First-principles data

* bulk Janus 3R-MoSSe, +3% axial strain along [11-20] at fixed cross-section: vdW-DF2 lowest optical phonon frequency at Γ (imaginary shown as negative) 170.2 cm^-1
* cubic perovskite SrHfO3: SevenNet-0 (machine-learned potential) lowest optical phonon frequency at Γ (imaginary shown as negative) -29.06 cm^-1
* ZnSnO3 [R32]: r2SCAN lowest optical phonon frequency at Γ (imaginary shown as negative) 96.11 cm^-1
* MoSTe [R3m, No. 160], at 4 GPa: PET-OMAD-S+D3(BJ) (machine-learned potential) lowest optical phonon frequency at Γ (imaginary shown as negative) 149.2 cm^-1